DFT results

The (111) surface of L12 Ni3Fe [Pm-3m] (6.1 Å film) was studied in revPBE, where its density of states within about 0.2 eV of the Fermi energy equals 0.922 states/eV per atom, its spin polarisation of the electronic states near the Fermi level equals -67.56 % and its largest single-site spin moment (m_max) equals 3.018 μ_B. As measured, PdTe (P63/mmc) has a formation enthalpy of -0.2 eV/atom (298 K). kotulskite (PdTe) [P63/mmc] was studied in MACE-MPA-0 (machine-learned potential), where its formation energy from the elements equals -0.38 eV atom⁻¹. Experiment gives MnCO3 (R-3c) an ordered moment of 5 μB (calcite, for Mn). Within r2SCAN+rVV10, rhodochrosite (MnCO3) [R-3c] is found to have a largest single-site spin moment (m_max) of 4.256 μ_B. A neutral niobium vacancy in Nb2CAs MAX phase (32-atom host supercell, chemical potentials taken from the elemental phases) was studied in DFT (PBEsol), where its E_form equals 3.46 eV. Arsenic on a lattice site (site 2 of 2) in monoclinic tellurium [C2] (1-in-24 doping, with +1.5% equibiaxial strain parallel to (11-20)) was studied in DFT (PBEsol) (remark: doubtful: it includes the strain energy of another functional's geometry), where its substitution energy equals 0.52 eV. Within r2SCAN meta-GGA, B2 cesium chloride(110) (11.5 Å thick film) is found to have a CBM depth below vacuum of 0.45 eV. hexagonal Ni6PSn2 [P-62m] was studied in r2SCAN meta-GGA (remark: doubtful: it includes the strain energy of another functional's geometry), where its formation energy from the elements equals -0.26 eV atom⁻¹. Within r2SCAN+rVV10, monoclinic cobalt nickel silicide Co3Ni2Si10(001) [C2/m] (8.0 Å thick film) is found to have a density of states within about 0.2 eV of the Fermi energy of 0.472 states/eV per atom. Within DFT-LDA, cubic Sc3Al intermetallic [Pm-3m] (remark: doubtful: it includes the strain energy of another functional's geometry) is found to have a formation energy from the elements of -0.27 eV atom⁻¹. When bulk TiS3 (P21/m) is measured, the band gap is 1.3 eV. Within rev-vdW-DF2, a nanosheet of monoclinic titanium trisulfide [P2_1/m] (1 ML) is found to have a computed min. direct gap of 0.314 eV. Within DFT (PBE), orthorhombic platinum palladium silicide PtPdSi2(100) [Pmn2_1] (7.1 Å thick film) is found to have a work function φ of 4.83 eV. A nanosheet of monoclinic BiSb3Se2Te4 [Cm] (3 monolayers) was studied in MACE-MPA-0+D3(BJ) (machine-learned potential), where its cleavage energy Ecl equals 0.44 J m⁻². K4Mg4SbAs3 [I4mm] was studied in DFT-LDA, where its volume per atom equals 26.5 Å3/atom. Within PET-OMat-S (machine-learned potential), a neutral chromium vacancy in rhombohedral sodium chromium selenide NaCrSe2 [R-3m] (28-atom host supercell, chemical potentials taken from the elemental phases) is found to have an E_form of 2.90 eV. Within DFT (PBEsol), tetragonal lanthanum iron phosphide LaFe2P2(101) [I4/mmm] (10.7 Å thick film) (remark: doubtful) is found to have a surface energy per unit area of 1.91 J m⁻². rhombohedral ordered Cd0.5Zn0.5Se0.5Te0.5(11-20) [R3m] (10.9 Å thick film) was studied in revPBE+D3 (remark: doubtful: it includes the strain energy of another functional's geometry), where its surface energy per unit area equals 0.49 J m⁻².